Calculated properties

AlN (aluminium nitride), defect pair of a silicon substitutional on aluminum and a scandium substitutional on aluminum (SiAl–ScAl), charge 0, spin 1/2, about C1 symmetry, nucleus: Al with 4 N at 1.87 to 1.90 Å, 5.32 Å from the atom with the most spin
functional: DD-PBE0 on HSE06 geometries
remark: the isotropic part lacks core polarization
a_iso(²⁷Al): 33.9 MHz
²⁷Al anisotropic hyperfine constant b (A∥ = a + 2b): 1.21 MHz

α-Al2O3 in R-3c, interstitial Fe, neutral, 2 unpaired electrons, averaged over directions
functional: PBEsol (partly with r2SCAN force constants) + T-matrix and Boltzmann transport
remark: the same calculation in r2SCAN missed its lab check; leaves out scattering by the defect's spin or reorientation; may not be converged in the phonon mesh
300 K lattice thermal conductivity at a defect density of 1E17 cm-3: 36.4 W m⁻¹ K⁻¹
lattice thermal conductivity at room temperature for a defect concentration of 1 × 10¹⁸ cm⁻³: 36.2 W m⁻¹ K⁻¹
phonon thermal conductivity at room temperature and a defect density of 1 × 10¹⁹ cm⁻³: 34.0 W m⁻¹ K⁻¹
lattice contribution to the thermal conductivity at room temperature with 1 × 10²⁰ defects per cm³: 24.3 W m⁻¹ K⁻¹
κL at room temperature with 1 × 10²¹ defects/cm³: 10.4 W m⁻¹ K⁻¹

α-cristobalite SiO2(101) with a single-silanol density of 4.9 nm⁻², gain peak (mostly the O-H stretch of hydrogen-bonded OH bonded to Si) in the infrared difference spectrum (after less before, reacting groups only, field normal to the surface, 20 cm-1 line width) of the step O-SiMe3* + MoO2Cl2 → O-MoO2Cl* + SiMe3Cl (earlier: SiMe3(NMe2) binds at O-H and loses NMe2 as HNMe2), 1.6 nm² per periodic cell
functional: r2SCAN+rVV10
remark: not checked against measurements; the product may have lower forms
height-matched single-line IR intensity gained per simulation cell: 140 km/mol

Si (elemental silicon), defect pair of a chromium interstitial and boron on a lattice site (Cr_i–B_Si), spin state with total moment 4 μB for defect charge +1 and 5 μB for defect charge 0
functional: r2SCAN meta-GGA
remark: one charge would lose its carrier to a band; such values missed their lab check
reorganisation energy λ for q = +1, starting at the q = 0 equilibrium geometry: 0.02 eV
Huang–Rhys S of the final charge state +1 after a vertical transition at the geometry of charge state 0: 0.92
effective vibrational energy ħΩ of the charge +1 state along the +1/0 configuration coordinate: 24 meV
reorganisation energy λ for q = 0, starting at the q = +1 equilibrium geometry: 0.02 eV
Huang–Rhys S of the final charge state 0 after a vertical transition at the geometry of charge state +1: 0.97
effective vibrational energy ħΩ of the charge 0 state along the +1/0 configuration coordinate: 24 meV

Ge(100)-(2×1), with one OH and one H on each dimer, and every OH on the same side of the row, etch step (*Ge)2(*GeH)Ge(OH) + H2O(g) → (*Ge)2Ge(OH)2 + *GeH2 (H2O breaking the Ge-Ge dimer bond), at the Ge that starts bonded to O at 1.80, Ge at 2.44, Ge at 2.45 and Ge at 2.51 Å, whose 2.51 Å bond breaks, 1.28 nm² cell
functional: rev-vdW-DF2//r2SCAN+rVV10
remark: r2SCAN+rVV10 missed its lab check on barriers
activation energy Ea with respect to the adsorbed reactant state: 1.08 eV
transition-state energy relative to the separated reactants: 0.41 eV
activation energy of the reverse reaction: 0.55 eV

Ir(cyclo[CH2CH2CHCHCH2CHCHCH])(ethylcyclopentadienyl)* → Ir(ethylcyclopentadienyl)* + cyclo[CH2CH2CHCHCH2CHCHCH]* on the Ir(100) surface
functional: rev-vdW-DF2
remark: this method puts whole depositions too far uphill; an adsorbate's ring lies on the surface, and has nearly left its metal
ΔE_rxn (species adsorbed separately): -1.04 eV

HfO2 in Pca21, C on O's site next to a vacancy of O, charge -4, at a 3-fold site of O, C1 symmetry, local vibrational mode: the only one, mainly a stretch of Hf-C
functional: RPBE at r2SCAN's lattice
remark: its lab check passed, but had no case like this
harmonic vibrational wavenumber: 798 cm⁻¹

RhCl(PF3)2* → RhCl(PF3)* + PF3* on Rh(111) precovered with 11.4 Al atoms/nm², slab cell with a surface area of 1.57 nm²
functional: RPBE//rev-vdW-DF2
remark: the surface itself rearranges; counts from the reactant's rearranged layer; the top may be too high, as its layer is in a higher form than the reactant's; the search may have missed a lower arrangement of the layer
energy of the activated complex relative to the reactant in the gas phase: -2.17 eV

bare, unpassivated (110) GaAs, C atom (bonded to H and 2 C; C-C 1.38 to 1.41 Å) of intact adsorbed Pt(MeCp)Me3, surface concentration Γ = 0.74 nm⁻²
functional: PBEsol ΔSCF on r2SCAN+rVV10 geometries
remark: its lab check passed, but had no case like this; partly dissociated, with a bond stretched by over 18%
binding energy Eb of the carbon 1s level with respect to the vacuum level of the surface without adsorbates (calibrated to one measured line): 288.87 eV

single zinc adatom at a close-packed step of Mo(110)
functional: DFT (PBEsol)
remark: the same calculation in r2SCAN+rVV10 missed its lab check on barriers
diffusion barrier for hops on the terrace above the step: 0.251 eV
edge-diffusion activation barrier at the lower step edge (hop mechanism): 0.348 eV
hopping barrier for interlayer transport down the step, measured from the upper-edge site: 0.495 eV
Ehrlich–Schwoebel barrier for hopping (step-descent saddle energy minus terrace saddle energy): 0.320 eV

Pt(111) surface, no adsorbates or surface termination groups, reaction N2H4 → NH2* + NH2* (dissociative adsorption), in-plane supercell area 1.07 nm²
functional: r2SCAN+rVV10
remark: a structure isn't fully relaxed
TS bond length of the N–N bond that is cleaved: 2.20 Å
minimum possible magnitude of the imaginary frequency at the saddle point: 149 cm⁻¹

amorphous multicomponent oxide with In, Ga and Zn cations in a mole ratio of 1:3:2, O atom (neighbours Ga at 1.82 Å (which has 4 O), Ga at 1.88 Å (4 O), In at 2.11 Å (5 O)), quenched, defect-free, sample ID 6, 1 eV broadening applied, energy calibrant: measured ZnO peak
functional: r2SCAN with a full core hole
remark: such values missed their lab check; a learned potential made the glass
oxygen K-edge XAS onset (0.25 Mb cross-section threshold): 532.38 eV
center of mass of the O K-edge XAS spectrum between 528 and 548 eV: 538.88 eV
location of the 1st of 4 maxima in the O K-edge absorption cross-section: 534.5 eV
energy of the 2nd of 4 maxima in the oxygen K-edge X-ray absorption spectrum: 537.6 eV
energy of the 3rd of 4 absorption maxima at the oxygen K edge: 540.7 eV
location of the 4th of 4 maxima in the O K-edge absorption cross-section: 546.5 eV